Computed values

1. Ni8In3Bi [P-6m2], pressurized to 3 GPa: DFT (r2SCAN) theoretical band-gap energy 0.00 eV
2. FePtPdNi [Pmmm], +2% uniaxial strain along [010]: DFT (PBE) theoretical band-gap energy 0.00 eV
3. CsInOS [Pmm2]: HSE06@PBE theoretical band-gap energy 1.21 eV
4. cubic BaTiO3, (110) biaxial strain, ε = +1.5%: DFT (PBEsol) theoretical band-gap energy 1.61 eV [expt.: unstrained BaTiO3 (Pm-3m): band gap 3.41 eV (thermal gap from high-temperature equilibrium conductivity (above 600 C), conductivity minimum vs PO2)]
5. Cd2SeTe [P-4m2]: GW (G0W0 from PBE) theoretical band-gap energy 0.91 eV
6. Pb4SnS3Te2 [I4mm], (001) biaxial strain, ε = +3%: SCAN theoretical band-gap energy 0.30 eV
7. hexagonal GeSb4Te7 [P-3m1]: HSE06@PBE (remark: doubtful: the step to a band edge, which was taken from another method's bands, may not hold here) theoretical band-gap energy 0.24 eV [expt.: GeSb4Te7 (amorphous): optical gap 0.5 eV (film, optical transmission)]
8. Cr3AgN [P-4m2]: HSE03 theoretical band-gap energy 0.00 eV